First-principles data

With r2SCAN+rVV10, we obtain for Cs3 La1 Np2 Te6 [C2/m] a magnitude of the Np spin magnetic moment with spin-orbit coupling of 3.72 μB.